With r2SCAN meta-GGA, we obtain for the (102) surface of HoBi2O4Cl (space group P4/mmm) (top layer O, then O and Bi) an outward displacement of the outermost O atoms relative to the slab centre of -0.24 angstrom.